Crystal  Symmetry  Method  Reciprocal of the direction-averaged inverse hole effective mass [m₀]
CaZn2P2  #164  PBEsol  0.216